Calculated properties

With r2SCAN meta-GGA, we obtain for oxygen at an interstitial site complexed with a carbon substitutional on nitrogen in beta-Si$_3$N$_4$ (q = -1, 3-fold coordinated N site, host N–Si bond lengths 1.73–1.74 Å) (remark: such values missed their lab check) an initial-state N 1s binding-energy shift from the perfect crystal (one atom 4.1 Å from the defect's centre) of -0.99 eV.